DFT results

With r2SCAN meta-GGA, we obtain for La2Co3O9 in P-3m1 a largest atomic moment of 2.12 μB, a magnetisation of 0.54 T, a size of the spin polarisation at Fermi level of 75 % and a lead of parallel spins over the best other order of 75 meV per magnetic atom. With r2SCAN+U, we obtain for Cs3NiO2(O2)2 in C2/c (remark: the magnetic order is undecided) a largest atomic moment of 0.77 μB, a magnetisation of 0.15 T and a lead of parallel spins over the best other order of 1 meV per magnetic atom.